First-principles data

| Crystal | Space group | System | Functional | Remark | Result |
|---|---|---|---|---|---|
| H at an interstitial site in amorphous In-Ga-Mg oxide (In:Ga:Mg = 1:1:1 at. ratio) | - | averaged over sites | HISS | a learned potential made the glass; not checked against measurements | (+1/-1) transition level below the conduction band minimum (only hydride configurations counted for charge -1) -0.19 eV |
| clean Si(100)-p(2×2) asymmetric-dimer surface after addition of 13.5 F/nm² | - | one impact of a neutral 15 eV Ar atom, incident along the normal, aimed at a point 0.1 Å from the highest atom, which is F, on a line that passes 0.10 Å from F 1.0 Å above the top and 1.01 Å from Si 0.2 Å below the top, slab at 0 K, depths below the host's highest atom, negative above it | r²SCAN molecular dynamics | one trajectory, not a mean | projectile depth after 1.3 fs -4.21 Å; projectile depth after 8.9 fs -3.56 Å; projectile depth after 16.7 fs -2.92 Å; projectile depth after 23.9 fs -2.42 Å; projectile depth after 27.8 fs -2.24 Å; projectile depth after 55.4 fs -1.64 Å |
| substitutional Hf on the Zr site in amorphous Cu50Zr50 | - | averaged over sites | PBEsol on r²SCAN geometries | not checked against measurements; a learned potential made the glass; only 1 site gave a value | ΔE_sub, reference: bulk Hf, bulk Zr 0.01 eV |
| wurtzite AlN | P63mc | C on N's site next to a vacancy of Al, net spin 0 μB at charge 0 and 1 μB at charge -1, in a metastable form at charge -1 | DD-r²SCAN | it has rearranged away from the named sites; one charge is never the lowest (negative U); the same atoms are lower as another defect; such values missed their lab check | spectral width of the emission at T = 0 K (e⁻ capture, initial q = 0) 0.64 eV; PL FWHM (0 K, hole capture, initial charge -1) 0.67 eV |
| β-Si3N4(0001) surface with 6.0 NH2 groups and 6.0 NH groups per nm² | - | etch step (*N)2SiF2 + HCl(g) + NH3(g) → (*N)SiClF2 + *NH + NH3(g) (HCl breaking the Si-N back bond, with NH3 as the proton's relay; once the site has reacted with 1 HF; the site also has a dative bond to *NH2), 1.50 nm² surface cell | HSE06-D3(BJ)//r²SCAN+rVV10 with a ωB97M-V cluster correction | not checked against measurements; other bonds change too | ΔE (separated reactants → separated products) -0.48 eV; energy change on forming the adsorbed products from the separated reactants -0.47 eV |
| PbZrO3 | Pbam | interstitial Pt | DFT (r2SCAN) | a lower state may be missing; the spin is unsure | μ_Pt in the PAW sphere at defect charge state q = +3 0.28 Bohr magnetons |
| reaction Rh(C2H4)2(acac)* → Rh(C2H4)2* + acac* on Rh(111) precovered with 11.4 Al per nm² | - | 1.57 nm² cell, acac: acetylacetonate | rev-vdW-DF2 | this method missed its lab check on clean surfaces' barriers; the layer has a lower arrangement that the search missed; the surface itself rearranges; the search may have missed a lower arrangement of the layer | Ea,app (from the gas-phase reactant) -4.17 eV |
| additional Sn atom in organosilicate glass (SiCOH) containing one CH3 group for every three Si | - | q = 0, average of the lowest-energy sites of the cells | DFT (r2SCAN) | the glass is a bond-switching model | q_Bader(Sn) 0.93 e; total magnetic moment 0.0 Bohr magnetons |
| aqueous Si(OH)F2-OSiH3 + HF reaction (Si–O cleavage, SiO2 cluster model) | - | associative pathway, 6 additional explicit waters, etchant concentration 1 mol/L | r²SCAN-D4/SMD//B3LYP-D4 | this method missed its lab check; the change with temperature is unreliable | log10 of the Eyring rate constant per bond (s⁻¹) at 80 °C and 1 M etchant 6.4 |
| amorphous oxide with a metal composition of In:Ga:Zn = 5:1:6 | - | O atom (bonded to 4 Zn; 3.46 Å from the defect) at an O vacancy (charge 0; the missing O was bonded to 1 In and 2 Zn; nearest metals In at 1.3 Å, Zn at 1.7 Å, Zn at 2.7 Å, Zn at 2.8 Å and Zn at 3.2 Å) | HSE06 on r²SCAN geometries | such values missed their lab check; a learned potential made the glass; includes a lasting rearrangement of the glass | C_Q(¹⁷O) 1.76 MHz |
| hydroxylated m-ZrO2(-111) at a bridging OH coverage of 4.5 nm⁻² | - | Cl atom (bonded to Zr of the surface; accepting an H bond from O) of intact adsorbed Si(nPr)Cl3, adsorbed at an areal density of 0.75/nm² | r²SCAN+rVV10 | partly dissociated, with a bond stretched by over 18%; at best metastable, as a reacted form is lower; a bond of the surface opens | interatomic distance of the Cl-Zr bond (adsorbate to substrate) 2.67 Å; H···A hydrogen-bond length (accepted from O) 2.54 Å; vertical position with respect to the top non-H surface atom prior to adsorption 0.7 Å |
| SnO2 (P42/mnm) with I on 1.04% of the O sites (5.7×10²⁰ cm⁻³) | - | periodic array of neutral dopants, at the undoped r2SCAN lattice, site symmetry m, no spin-orbit coupling | DFT (r2SCAN) | the same calculation in HSE06 missed its lab check; another form is close in energy, and other methods may prefer it | computed change in the gap between the host-like VBM and CBM on doping 0.053 eV |
| bare, unpassivated (0001) surface of the α polymorph of Al2O3 | - | O atom (in C11H10Co2O5; bonded to C; one of 5 alike) of the adsorbed product of the step CCTBA → CO* + C11H10Co2O5* (CCTBA dissociates at its Co-C bond), adsorbed at an areal density of 0.73/nm² | HSE06 ΔSCF on r²SCAN+rVV10 geometries | not checked against measurements; the product may have lower forms; less sure, as electrons probably drifted into a level that the hole pulls down | core-level O 1s binding-energy shift (relative to O bonded to C in gaseous CCTBA) -1.27 eV |
| α-quartz SiO2 | P3221 | Cd on Si's site, charge +1, spin 3/2, about C1 symmetry, nucleus: O with 1 Si at 1.67 Å and 1 Cd at 2.36 Å, 2.78 Å from the atom with the most spin, mean of 2 alike | PBEsol on HSE06 geometries | a lower, rearranged state exists | Fermi contact hyperfine coupling a_iso of ¹⁷O -8.80 MHz; ¹⁷O dipolar hyperfine coupling T (A∥ = a_iso + 2T) -32.7 MHz; oxygen-17 quadrupole coupling constant (QCC) -9.74 MHz; net unpaired spin inside the atomic Voronoi polyhedron 0.677 electrons |
| the reaction SiH3CH3* → SiH2CH3* + H* on Ru/Si-terminated CsCl-type RuSi(110) precovered with 14.4 Si per nm² | - | 0.97 nm² cell | harmonic transition-state theory on optB88-vdW//rev-vdW-DF2 | the same calculation in rev-vdW-DF2 missed its lab check on clean surfaces' barriers | log10 k_fwd (s⁻¹) at 200 °C 3.3; log10 k_fwd (s⁻¹) at 300 °C 4.6; log10 k_fwd (s⁻¹) at 400 °C 5.6; log10 of the reaction probability per gas-surface collision at 300 °C -7.1 |
| diffusion of subsurface H toward the Ru(10-11) surface | - | 1.5 H atoms/nm², from the most stable subsurface site within 2.15 Å of the surface to the most stable surface site | BEEF-vdW on rescaled rev-vdW-DF2 geometries | the same calculation in rev-vdW-DF2 missed its lab check | overall activation barrier Ea (not ZPE-corrected) 0.48 eV |
| HfS2 (P-3m1) with P on 2.08% of the S sites (6.2×10²⁰ cm⁻³) | - | bulk layered host at its undoped r2SCAN+rVV10 lattice constants, regularly spaced neutral dopants, without spin-orbit effects | HSE06 on r²SCAN+rVV10 geometries | not checked against measurements; the valence band edge is ill-defined | doping-induced valence-band-edge shift ΔEv for the lowest split component (minority spin) -0.254 eV; spectral weight of the lowest VBM-derived level (minority spin) 18 %; energy of the second-lowest minority-spin VBM-derived level relative to the undoped VBM -0.038 eV; spectral weight of the second-lowest minority-spin level derived from the valence-band edge 61 %; change in energy on doping of the third-lowest level of the split valence band edge, minority spin 0.986 eV; spectral weight fraction of the third-lowest component of the split valence band edge, minority spin 19 % |
| zincblende GeSi | - | nearest-neighbor O_i–Ga_Si pair, an ordered alloy, charge -1, Cs symmetry, local vibrational mode: the highest of 3, mainly a stretch of Si-O | HSE06 at r²SCAN's lattice | - | harmonic wavenumber for a supercell of 64 lattice sites with single-k-point sampling 1023 cm⁻¹ |
| N-terminated ε-TaN(10-11) with one Ta atom 0.6 Å below the surface replaced by In | - | relaxed In position: off-site | RPBE on rescaled rev-vdW-DF2 geometries | the same calculation in rev-vdW-DF2 missed its lab check on pure metals; reference state: metastable, as a structure with a displaced host atom lies lower | segregation energy ΔE_seg referenced to a like site 3.7 Å beneath the surface (negative values favour this site) -3.93 eV |
| Co(0001) (clean surface) | - | O atom (bonded to H and C) of intact adsorbed EtCOOH, adsorbed at an areal density of 1.19/nm² | r²SCAN ΔSCF on r²SCAN+rVV10 geometries | not checked against measurements | core-level O 1s binding-energy shift (relative to O bonded to H and C in gaseous EtCOOH, after adding the adsorbate-free surface's work function) -1.41 eV; initial-state part of the O 1s shift (relative to O bonded to H and C in gaseous EtCOOH, after adding the adsorbate-free surface's work function) 1.84 eV; final-state (screening) part of the O 1s shift (relative to O bonded to H and C in gaseous EtCOOH, after adding the adsorbate-free surface's work function) -3.25 eV |
| monoclinic HfO2 | P21/c | Sc on Hf's site next to a vacancy of O, on the O site with 4 Hf neighbours at a mean 2.20 Å, net spin 0 μB at charge -1 and 1 μB at charge -2 | r²SCAN + one-dimensional multiphonon theory with HSE06 coupling | the pair isn't bound at some charges; one charge would lose its carrier to a band; such values missed their lab check badly, and real capture can be far faster | direct multiphonon electron capture cross-section at room temperature, charge state -1 1.3e-20 cm² |
| polar orthorhombic Hf0.25Zr0.75O2 (space group 29) with cation-site Ga at 6.25% and compensating O vacancies on 1.56% of the O sublattice | - | 0 GPa, Zr23Hf7Ga2O63 quasirandom supercell, single configuration | DFT-PBEsol | not checked against measurements | VRH bulk modulus 197 GPa; Hill-averaged shear modulus 88 GPa |
| AlSb | F-43m | Fe on Al's site, neutral, 5 unpaired electrons, 1e20 defects/cm³ | r²SCAN + T-matrix and Boltzmann transport | this method missed its lab check; leaves out scattering by the defect's spin or reorientation | mean inverse phonon lifetime at 0.5 THz from defect-induced force-constant changes alone 0.033 ns⁻¹; mean inverse phonon lifetime at 1 THz from defect-induced force-constant changes alone 0.61 ns⁻¹; mean inverse phonon lifetime at 1.5 THz from defect-induced force-constant changes alone 5.0 ns⁻¹; mean inverse phonon lifetime at 2 THz from defect-induced force-constant changes alone 14 ns⁻¹; mean inverse phonon lifetime at 3 THz from defect-induced force-constant changes alone 27 ns⁻¹ |
| amorphous Ga-Zn mixed oxide with a molar Ga-to-Zn ratio of 1:2 | - | Zn atom (bonded to 4 O at 1.92 to 2.09 Å), sample 6, generated by quenching, no defect introduced | r²SCAN with semicore states | such values missed their lab check; a learned potential made the glass | ⁶⁷Zn C_Q 36.8 MHz |